DFT-HSE06 run on C₁₂H₂₀CoN₂O₁₂ (C2/m, #12), at a pressure of 1 GPa finished: max. atomic spin moment m_s = 2.764 Bohr magnetons
DFT-PBEsol run on FePd₂Cu (I4/mmm, #139), +−+− spin arrangement finished: max. atomic spin moment m_s = 3.172 Bohr magnetons, total energy with respect to the ferromagnetically initialised state = 148.2 meV per Fe atom, density of electronic states g(E) within roughly 0.4 eV on either side of the Fermi level = 0.824 states/eV per atom